First-principles data

With PBE0-D3(BJ)/SMD//B3LYP-D4, we obtain for neutral Si–N hydrolysis of SiF3-NHSiH3 (Si3N4 cluster model) in water (3 further explicit waters, in pure water, associative path) (remark: this method missed its lab check; the change with temperature is unreliable; ωB97M-V's Si-N barriers are far below those from measured etch rates) a lg(k/s⁻¹) per bond from Eyring theory in pure H2O at 80 °C of 7.3 and a lg(k/s⁻¹) per bond from Eyring theory in pure H2O at 160 °C of 6.9. With r²SCAN+rVV10, we obtain for the band of the skeletal bend at N bonded to two C, Hf and Si (mixed with the skeletal bend at Si bonded to two C, N and O; one mode per cell) at the reacting site after the step O-H* + SiMe2(NMe2)2 → O-SiMe2(NMe2)* + HNMe2 on hydroxylated (-111) surface of monoclinic HfO2 with 2.3 terminal OH/nm² and 2.3 bridging OH/nm² (1.3 nm² cell) (remark: the product may have lower forms) a contrib. of named motion to band of 37 %. With ωB97M-V//ωB97X-D3(BJ), we obtain for the gas-phase ion-pair process e⁻ + SnH2(NH2)2 → SnH2(NH2)⁺ + NH2⁻ + e⁻ (remark: not checked against measurements) a minimum energy thermochemically required for the reaction at 0 K of 9.36 eV. Calculations on Ti_i in ordered InAs0.25P0.75 (space group P-43m) (an ordered alloy) with r²SCAN+rVV10 with HSE06 band edges (remark: a lower state may be missing; a charge may not be stable) yield a zero-phonon line for electron capture in charge state +3 of 0.67 eV, a structural relaxation energy after a defect of charge +3 captures an electron of 0.16 eV, an average phonon energy for electron capture in charge state +3 of 24 meV, a Huang–Rhys factor S (lower bound, electron capture, q = +3) of 6.4, a classical barrier for nonradiative electron capture in the +3 charge state of 0.42 eV and a full width at half maximum of the emission band at 300 K for electron capture at charge +3 of 0.22 eV. Calculations on tetragonal (P42/nmc) ZrO2 with Ti on 18.8% of the cation sites (stress-free, one quasi-random Zr26Ti6O64 cell) with r²SCAN+rVV10 (remark: this method missed its lab check; the tetragonal cell is distorted, and is tetragonal only on average) yield a mean static k value at fixed strain of 41.4, a minimum principal value of the static relative permittivity tensor at fixed strain of 19.5, an intermediate principal static κ at fixed strain of 49.7 and a highest principal static k value at fixed strain of 55.1. With PBEsol, we obtain for polar orthorhombic ZrO2 (space group 29) with cation-site Sr at 3.12% and compensating O vacancies on 1.56% of the O sublattice ((001) film at -3% biaxial strain, one quasi-random Zr31SrO63 cell, single domain, axis 1 the long one and 3 along the polarization as counted from fluorite) (remark: not checked against measurements) an elastic constant C11 of 426 GPa, an elastic constant C22 of 343 GPa, an elastic constant C33 of 385 GPa, an elastic constant C23 of 144 GPa, an elastic constant C13 of 141 GPa and an elastic constant C12 of 201 GPa. Calculations on the ionizing electron–C2HF collision producing CF + CH⁺ + 2e in the gas phase (parent molecule: fluoroacetylene) with B2GP-PLYP-D3(BJ)//ωB97X-D3(BJ) (remark: this method's mean absolute error is over its lab check's limit) yield a minimum energy thermochemically required for the reaction at 0 K of 18.30 eV. Calculations on Rh(CH2CHCH2)3 adsorption on Si-terminated MnP-type RhSi(011), axes ordered b < a < c with rev-vdW-DF2 yield a closest C(ads)–Si(surf) contact of 1.94 Å, a max. Rh-C bond length (adsorbate) of 2.23 Å and a maximum C–C bond distance in the adsorbate of 1.52 Å. With r2SCAN, we obtain for wurtzite Al0.75Sc0.25N with O on 12.5% of the anion sites and compensating vacancies on 4.17% of the cation sites (stress-free, one quasi-random Al34Sc12N42O6 cell, lowest unconstrained path found for polarization reversal in 48 formula units) (remark: not checked against measurements) a polarization reversal barrier of 68.3 meV per formula unit. With scalar-relativistic MP2, we obtain for a two-atom system of uncharged Mo and Sb in free space (lowest electronic state found, relative to the separate atoms) (remark: not checked against measurements) a two-body interaction energy at 0.35 Å separation of 8415.3 eV, a two-body interaction energy at 0.4 Å separation of 5774.0 eV, a two-body interaction energy at 0.45 Å separation of 4142.5 eV, a two-body interaction energy at 0.5 Å separation of 3077.5 eV, a two-body interaction energy at 0.6 Å separation of 1770.5 eV and a two-body interaction energy at 0.7 Å separation of 1026.6 eV. With r²SCAN + Boltzmann transport with a constant mean free path, we obtain for Mo2BC (space group Cmcm) (r2SCAN structure, axes c < a < b) (remark: this method missed its lab check; the lattice has imaginary phonons at 295 K in one or more functionals; so anisotropic that a polycrystal's value can lie far from the mean) a Hall carrier density at 295 K from the absolute value of the average Hall coefficient of 3.22 ×10²² cm⁻³ and a Hall mobility at 295 K normalized to a 1 nm mean free path of 1.73 cm2/V·s. With r2SCAN, we obtain for polar orthorhombic ZrO2 (space group 29) with cation-site Mg at 3.12% and compensating O vacancies on 1.56% of the O sublattice (clamped to the polar phase's (001) plane at +2% biaxial strain, in its own lowest orientation, one quasi-random Zr31MgO63 cell) (remark: not checked against measurements) a relative energy with respect to the ferroelectric Pca2_1 film of -13.3 meV per formula unit. Calculations on the Mo/o-Hf0.5Zr0.5O2/Mo stack in short circuit ((001)-oriented Pca2_1 film, (110)-oriented metal) (10 cation planes thick, ordered alloy, bcc Mo strained to fit the film, abrupt single-domain model, polarization counted from cubic fluorite, at the interface that the polarization points away from) with r²SCAN+rVV10 (remark: not checked against measurements) yield a number of contacts from film O to electrode Mo, normalized by interface area of 18.9 per nm², a shortest O(film)–Mo(electrode) distance of 2.07 Å, a mean interfacial bond length between film O and electrode Mo of 2.18 Å, a number of contacts from film Hf to electrode Mo, normalized by interface area of 12.6 per nm², a shortest Hf(film)–Mo(electrode) distance of 2.93 Å and a mean interfacial bond length between film Hf and electrode Mo of 3.41 Å. Calculations on Si at the (11-21)[1-100] symmetric tilt grain boundary in hcp Ru (1.19 solute atoms per nm²) with PBEsol (remark: the same calculation in r2SCAN missed its lab check) yield a segregation energy at the most stable site, relative to the most stable site in bulk Ru (negative = bound) of -0.77 eV. Calculations on a wurtzite AlN(0001) capacitor with short-circuited W(110) electrodes (8 cation planes thick, bcc W strained to fit the film, abrupt single-domain model) with PBEsol on r²SCAN+rVV10 geometries (remark: the same calculation in r2SCAN+rVV10 missed its lab check; includes any change in the interface's bonding) yield a Φn(P away from electrode) − Φn(P toward electrode) of -0.81 eV. Calculations on the loss of one H atom from adsorbed CH3CH2CH to the N/Ti-terminated TiN(100) surface, leaving CH3CH2C* and H* with rev-vdW-DF2 (remark: this method missed its lab check) yield an intrinsic activation energy of the surface step, from the adsorbed reactant of 0.97 eV.